{"compound": "Si₄O₅N₂ in the amorphous state", "system": "reaction Si-O + NH3 → Si-NH2 + H-O of one molecule with one Si-O bond, for one representative 1.61 Å Si–O bond, attacked Si coordinated by 3 O and 1 N, leaving O by 2 Si, Si–O–Si angle 149°", "method": "r²SCAN+rVV10", "remark": "a learned potential made the glass; other bonds change too", "ZPE correction to ΔE_rxn (relative to the separated gas molecule and glass) [eV]": 0.16}
{"compound": "α-Ge", "system": "substitutional N atom (N_Ge), at the measured lattice, charge 0, spin 1/2, about C3v symmetry, nucleus: Ge with 1 N at 2.12 Å and 3 Ge at 2.49 to 2.50 Å, with the most spin, mean of 3 alike", "method": "PBEsol on HSE06 geometries", "remark": "probably depends on the cell's size; sensitive to the k-mesh; the isotropic part lacks core polarization", "a_iso(⁷³Ge) [MHz]": -45.3, "⁷³Ge axial hyperfine parameter b (defined by A∥ = a + 2b) [MHz]": -2.20}
{"compound": "amorphous oxide of Ga and Zn in the atomic ratio 1:2", "system": "O atom (bonded to 1 Ga and 3 Zn; 3.09 Å from the defect) at interstitial H (charge +1; as a hydroxyl; nearest metals Zn at 2.5 Å, Zn at 2.5 Å, Zn at 2.7 Å, Zn at 2.9 Å and Zn at 3.2 Å)", "method": "HSE06 on r²SCAN geometries", "remark": "such values missed their lab check; a learned potential made the glass; includes a lasting rearrangement of the glass", "¹⁷O quadrupolar coupling constant C_Q [MHz]": 2.09}
{"compound": "a-HfO₂ (6.7 OH/nm²)", "system": "reaction Hf(NEtMe)4 → HfC12H32N4(H)* (in which the surface's O-H bond parts, with what it took from the surface in brackets; Hf(NEtMe)4 = tetrakis(ethylmethylamido)hafnium) at a full inhibitor layer of (dimethylamino)trimethylsilane (bound by SiMe3(NMe2) + H* → SiC3H9* + C2H7N; 2.5 per nm²), surface cell area 1.19 nm²", "method": "ωB97M-V//r²SCAN+rVV10", "remark": "not checked against measurements; a product has no bond to the surface, and might desorb; one patch of a glass that a learned potential made", "ΔE_r for forming the adsorbed products from the non-interacting reactants [eV]": -0.77}
{"compound": "the aqueous cleavage of the Si-N bond of Si(OH)3-NH2 (a cluster model of silicon nitride) by acid hydrolysis with H3O⁺", "system": "2 further explicit waters, etchant at 1 mol/L, an alternative to the lowest path found, associative path", "method": "ωB97M-V/SMD//B3LYP-D4", "remark": "this method missed its lab check; ωB97M-V's Si-N barriers are far below those from measured etch rates", "free energy of activation ΔG_act (25 °C, max. rise from reactants or any prior minimum) [kJ mol⁻¹]": 37.4}
{"compound": "beta-Si₃N₄", "system": "Er replacing Si (Er_Si)", "method": "DD-RSH-CAM", "remark": "this method missed its lab check; 4f levels left out", "ε(0/-) − E_v [eV]": 1.25, "E_c − ε(0/-) [eV]": 5.63}
{"compound": "reaction of adsorbed Al(CH₃) with adsorbed H to form adsorbed Al and adsorbed CH₄ on Mo(110)", "method": "RPBE//rev-vdW-DF2", "remark": "this method puts whole depositions too far uphill", "surface reaction energy ΔE, each adsorbate in its own cell [eV]": 0.66}
{"compound": "polar orthorhombic (Pca21) ZrO2", "system": "(111) film at +2% biaxial strain, uniform polarization reversal through the tetragonal structure", "method": "r²SCAN+rVV10", "mean anion shift relative to the cation sublattice [Å]": 0.527, "effective charge of an anion over its travel [e]": -1.96}
{"compound": "sinoite (Si₂N₂O)", "system": "H–vacancy complex (Hᵢ–Vac_Si), in the q = -3 charge state", "method": "r2SCAN meta-GGA", "remark": "such values missed their lab check", "initial-state ΔBE(N 1s) vs. defect-free crystal (single atom at r = 3.4 Å from defect center) [eV]": -2.20, "initial-state ΔBE(N 1s) vs. defect-free crystal (single atom at r = 3.5 Å from defect center) [eV]": -1.49}
{"compound": "gaseous TaFCl3⁻", "system": "singlet, anion of: trichlorofluorotantalum", "method": "ωB97M-V//ωB97X-D3(BJ)", "remark": "spin-contaminated", "ΔE_elec(triplet − singlet) [eV]": 0.27}
{"compound": "gas-phase oxidative addition MoCp2 + CH3OH → MoH(CH3O)Cp2", "method": "ωB97X-D3(BJ)", "entropy of reaction at 298 K and 1 bar [J/(mol K)]": -197.5, "ΔZPE of reaction [kJ mol⁻¹]": 6.6}
{"compound": "amorphous SiBCN with 8 at.% H (Si₂₈B₂₄N₅₄C₈H₁₀ model)", "system": "reaction Si-N + NH3 → Si-NH2 + H-N of one molecule with one Si-N bond, at one 1.67 Å bond picked as typical, with the attacked Si bonded to 3 N and 1 C, and the leaving N to 3 Si at angles of 124° and 140° to the bond, in the product", "method": "r²SCAN+rVV10", "remark": "the glass is a bond-switching model; other bonds change too; the attacked bond doesn't fully break", "net atomic charge on the attacked Si (Bader) [e]": 3.02, "AIM charge on the departing nitrogen atom [e]": -2.06, "Bader charge of the nitrogen from the molecule [e]": -1.58, "Bader charge on the transferred H atom [e]": 0.45}
{"compound": "the gas-phase dissociative ionization e⁻ + SiCl3(NHtBu) → SiCl3⁺ + NHtBu + 2 e⁻", "method": "PBE0-D3(BJ)//ωB97X-D3(BJ)", "remark": "not checked against measurements", "thermodynamic threshold (T = 0 K) [eV]": 12.23}
{"compound": "amorphous multicomponent oxide with In, Ga and Zn cations in a mole ratio of 1:4:1", "system": "Ga atom (neighbours O at 1.88, 1.95, 1.96 and 2.17 Å; H at 1.58 Å; nearest metal Ga at 3.06 Å; 1.58 Å from the defect) at an O vacancy holding one H (charge +1; as H on metal; the missing O was bonded to 1 In and 2 Ga; nearest metals Ga at 1.9 Å, In at 2.5 Å, Ga at 2.9 Å, Ga at 2.9 Å and Ga at 3.3 Å)", "method": "HSE06 on r²SCAN geometries", "remark": "such values missed their lab check; a learned potential made the glass", "⁷¹Ga QCC (C_Q) [MHz]": -21.0, "electric-field-gradient (EFG) asymmetry η": 0.88}
{"compound": "amorphous multicomponent oxide with In, Ga and Zn cations in a mole ratio of 1:3:6", "system": "H that isn't a hydroxyl's at an O vacancy holding one H (charge 0; with one electron trapped on metals)", "method": "LAK on r²SCAN geometries", "remark": "not checked against measurements; a learned potential made the glass; such forms are almost never the stable ones; some sites may ionize in a larger cell", "¹H isotropic hyperfine coupling a_iso averaged over 14 sites [MHz]": 68, "minimum isotropic ¹H hyperfine coupling constant over 14 sites [MHz]": 2, "highest ¹H isotropic hyperfine coupling A_iso among 14 sites [MHz]": 220, "1σ spread in A_iso(¹H) across 14 sites [MHz]": 76, "isotropic ¹H hyperfine coupling (mean over the 5 sites where it's bonded to 1 Ga and 1 Zn) [MHz]": 59, "isotropic ¹H hyperfine coupling (mean over the 3 sites where it's bonded to 1 Ga and 2 Zn) [MHz]": 70}
{"compound": "wurtzite BeO", "space_group": "P6₃mc", "system": "Li interstitial (Liᵢ), in the q = +1 charge state", "method": "r2SCAN meta-GGA", "on-site IFC of Li (softest axis) [eV/Å²]": 9.9, "middle eigenvalue of the on-site force-constant matrix of Li [eV/Å²]": 14.6, "largest eigenvalue of the on-site force-constant matrix of Li [eV/Å²]": 14.6}
{"compound": "SiF₄* on Si-terminated CoSi₂(111)", "method": "optB88-vdW//rev-vdW-DF2", "remark": "the same calculation in rev-vdW-DF2 missed its lab check on binding energies", "harmonic free energy of adsorption at 10 Pa and 200 °C [eV]": 0.80, "harmonic free energy of adsorption at 10 Pa and 300 °C [eV]": 1.00, "harmonic free energy of adsorption at 10 Pa and 400 °C [eV]": 1.21}
{"compound": "(110) face of bare tungsten", "system": "ordered monolayer of the phosphonic acid C6H7O3P (R-PO(OH)2 → RPO3H* + ½ H2, R = phenyl), 3.54 × 10¹⁴ molecules/cm², 1 per cell", "method": "rev-vdW-DF2", "remark": "not checked against measurements", "grafting energy per molecule from the vapour onto the ungrafted surface (favourable when negative) [eV]": -3.01, "monolayer formation energy per unit area from the uncoated surface and the gas (negative if favourable) [eV/nm²]": -10.6, "φ (uncoated substrate) [eV]": 5.10}
{"compound": "cleavage of free Ru(CO)(PH₃)⁺ into Ru(PH₃) and CO with the charge remaining on Ru(PH₃)", "method": "ωB97M-V//ωB97X-D3(BJ)", "remark": "not checked against measurements", "0 K dissociation energy [eV]": 1.62}
{"compound": "the gas-phase reaction CH3CHCHN(CH3)CH3 → CH3CHCHNCH3 + CH3", "method": "CCSD(T)//PBE0-D3(BJ)", "enthalpy change for the reaction at 298 K [kJ mol⁻¹]": 273.7}
{"compound": "Al3Sc", "space_group": "Pm-3m", "system": "free-standing 0.61 nm thick (100) film, 3 atomic layers, both faces Al-terminated, with 6 F atoms/nm² adsorbed in an ordered layer on the top face", "method": "RPBE on rescaled r²SCAN geometries", "remark": "not checked against measurements", "E_ads per F atom (vs. ½ F₂, negative = exothermic, ZPE excluded) [eV]": -4.07}
{"compound": "C", "space_group": "Fd-3m", "system": "interstitial Mo, with the pure elements as reservoirs", "method": "r²SCAN with HSE06 band edges", "remark": "a lower state may be missing; not converged with the cell's size; not checked against measurements", "defect formation energy with E_F halfway between the VBM and CBM [eV]": 19.39, "favored charge state for the Fermi level at the gap center [e]": 0.00}
{"compound": "4H-SiC", "space_group": "P6₃mc", "system": "Zn replacing Si (Zn_Si), 4H polytype, charge +1, spin 3/2, on the hexagonal site of Si, about C3v symmetry, nucleus: C with 4 Si at 1.88 to 1.89 Å, 2.95 Å from the atom with the most spin, mean of 3 alike", "method": "r²SCAN on HSE06 geometries", "remark": "in a test radical the isotropic part was over 25% off the all-electron value", "A_iso(¹³C) [MHz]": 3.85, "axial component b of the carbon-13 hyperfine tensor (A∥ = a + 2b) [MHz]": 1.72}
{"compound": "ZrAl", "space_group": "Cmcm", "system": "chlorine displaced off-center from the zirconium lattice site", "method": "r²SCAN + defect scattering theory", "remark": "not checked against measurements", "isotropic average of the dilute-limit defect resistivity per at.% [μΩ cm per at.%]": 41.5, "dilute-limit defect resistivity per at.% for current along a [μΩ cm per at.%]": 19.6, "specific residual resistivity along the b axis (dilute limit) [μΩ cm per at.%]": 59.0, "specific residual resistivity along the c axis (dilute limit) [μΩ cm per at.%]": 45.9}